[PET-OMat-S (machine-learned potential)] Co₇Al₂Ru₃ (No. 156): average volume per atom = 12.1 A^3/atom
[SevenNet-0 (machine-learned potential)] Ga₂Ir₃Fe (No. 123), (110) biaxial strain, ε = +1%: average volume per atom = 14.2 A^3/atom
[GGA-PBEsol] Al₃CuPtIr (No. 25): average volume per atom = 16.2 A^3/atom
[BEEF-vdW] Pd₃MnZr₄ (No. 123): average volume per atom = 18.3 A^3/atom
[MACE-MPA-0 (machine-learned potential)] Ni₃Pt₂Mo₃Mn₂ (No. 123), (110) biaxial strain, ε = -1%: average volume per atom = 13.7 A^3/atom
[GGA-PBEsol] CoRh6Ag (P4/mmm) (remark: not the ground state): average volume per atom = 13.6 A^3/atom
[r²SCAN] W5Si3 (I4/mcm): average volume per atom = 14.3 A^3/atom
[r²SCAN] In4AlP3Sb2 (Imm2): average volume per atom = 28.1 A^3/atom